{"compound": "Ga2Br2Cl", "space_group": "P-1", "method": "r²SCAN+rVV10", "nearest neighbours (Ga–Cl) [Å]": 2.33, "nearest neighbours (Ga–Br) [Å]": 2.39}
{"compound": "Cd4MnTe5", "space_group": "I-4", "method": "r²SCAN+rVV10", "nearest neighbours (Mn–Te) [Å]": 2.72, "nearest neighbours (Cd–Te) [Å]": 2.82}
{"compound": "MnRhPt2", "space_group": "P4/mmm", "method": "r2SCAN meta-GGA", "nearest neighbours (Mn–Rh) [Å]": 2.73, "nearest neighbours (Pt–Pt) [Å]": 2.73}
{"compound": "AuSi", "space_group": "C2/m", "method": "r2SCAN meta-GGA", "nearest neighbours (Si–Si) [Å]": 2.38, "nearest neighbours (Au–Si) [Å]": 2.45}
{"compound": "Ta2NiPt9", "space_group": "P4/mmm", "method": "r2SCAN meta-GGA", "nearest neighbours (Ta–Pt) [Å]": 2.69, "nearest neighbours (Pt–Pt) [Å]": 2.77, "nearest neighbours (Ni–Pt) [Å]": 2.79}
{"compound": "KCuScCl6", "space_group": "C2", "method": "r²SCAN+rVV10", "nearest neighbours (Cu–Cl) [Å]": 2.29, "nearest neighbours (Sc–Cl) [Å]": 2.41, "nearest neighbours (K–Cl) [Å]": 3.07}
{"compound": "HfCrP", "space_group": "P-62m", "method": "r2SCAN meta-GGA", "nearest neighbours (Cr–P) [Å]": 2.41, "nearest neighbours (Hf–P) [Å]": 2.66}
{"compound": "C12H30N4O4", "space_group": "P-1", "method": "r²SCAN+rVV10", "nearest neighbours (H–O) [Å]": 0.98, "nearest neighbours (H–N) [Å]": 1.01, "nearest neighbours (C–H) [Å]": 1.09, "nearest neighbours (C–O) [Å]": 1.27}
{"compound": "Yb2Cu2In", "space_group": "P4/mbm", "method": "r2SCAN meta-GGA", "nearest neighbours (Cu–Cu) [Å]": 2.43, "nearest neighbours (Yb–Cu) [Å]": 2.87, "nearest neighbours (Cu–In) [Å]": 2.97}
{"compound": "BaMgAuSn2", "space_group": "I-4m2", "method": "r2SCAN meta-GGA", "nearest neighbours (Au–Sn) [Å]": 2.86, "nearest neighbours (Mg–Sn) [Å]": 2.86, "nearest neighbours (Ba–Sn) [Å]": 3.67}
{"compound": "Ca2Mg5Zn4", "space_group": "Immm", "method": "r2SCAN meta-GGA", "nearest neighbours (Mg–Zn) [Å]": 2.68, "nearest neighbours (Zn–Zn) [Å]": 2.68, "nearest neighbours (Ca–Zn) [Å]": 3.04}
{"compound": "Sr2AgSbO6", "space_group": "P21/c", "method": "r2SCAN meta-GGA", "nearest neighbours (Sb–O) [Å]": 1.94, "nearest neighbours (Ag–O) [Å]": 2.00, "nearest neighbours (Sr–O) [Å]": 2.44}
{"compound": "Cr2NiB2", "space_group": "Immm", "method": "r2SCAN meta-GGA", "nearest neighbours (B–B) [Å]": 1.72, "nearest neighbours (Ni–B) [Å]": 2.02, "nearest neighbours (Cr–B) [Å]": 2.20}
{"compound": "LaMg3Ir2", "space_group": "C2/m", "method": "r2SCAN meta-GGA", "nearest neighbours (Ir–Ir) [Å]": 2.50, "nearest neighbours (Mg–Ir) [Å]": 2.64, "nearest neighbours (La–Ir) [Å]": 3.03}
{"compound": "PdPtAgAu", "space_group": "R3m", "method": "r2SCAN meta-GGA", "nearest neighbours (Ag–Ag) [Å]": 2.81, "nearest neighbours (Au–Au) [Å]": 2.81, "nearest neighbours (Pd–Pd) [Å]": 2.81, "nearest neighbours (Pt–Pt) [Å]": 2.81}
{"compound": "BaBe2VF8", "space_group": "R-3", "method": "r²SCAN+U", "nearest neighbours (Be–F) [Å]": 1.54, "nearest neighbours (V–F) [Å]": 2.09, "nearest neighbours (Ba–F) [Å]": 2.83}